First-principles data

Crystal & Space group & Functional & Result \\
\hline
RbOsO4 & I41/a & r2SCAN shifted to the HSE06 gap & calculated energy difference ΔE (absorption onset minus band gap) 0.14 eV; photon energy at which the direct absorption coefficient reaches 10 μm⁻¹ 2.52 eV; direct absorption coefficient at 589 nm 0.030 per μm; η$_{max}$ of an ideal 0.5 μm thick solar cell (direct transitions only) 8.0 % \\
ZnFeO(BO3) & Pmc21 & r2SCAN+U & effective mass of electrons along the crystallographic a axis 20 m0; electron effective mass along [001] 49 m0 \\